The initial uptake of tricarbonyl(trimethylenemethane)ruthenium after the inhibitor 2,2,6,6-tetramethyl-3,5-heptanedione (enol) (100 Pa; a full layer wherever it stays) on clean Ru(0001) vs. SiOCH modelled as methylated a-SiO2 with 2.8 Si-CH3/nm² and 1.4 OH/nm² (precursor partial pressure 10 Pa) was studied in transition-state theory on optB88-vdW//r²SCAN+rVV10 (no better than guessing on published processes) (remark: r2SCAN+rVV10 missed its lab check on sticking probabilities; first steps on ideal surfaces, not a film's selectivity; one patch of a glass that a learned potential made; the slab may have a lower form; this approach missed its lab check on selectivity; uptake on Ru(0001) is rough; uptake on SiOCH may be too low), where its log10 of the relative uptake rate on Ru(0001) versus SiOCH at 150 °C equals -11.6.